Compound; Case; Method; Remark; Electronic energy change from the isolated reactants to the product complex [kJ/mol]
hydrolysis of the Si-Si bond in Si(OH)3-SiH2SiH3 (a cluster model of silicon) in aqueous solution; extra explicit H2O: 3, medium: pure water, mechanism: associative; ωB97M-V/SMD//B3LYP-D4; this method missed its lab check; -137.6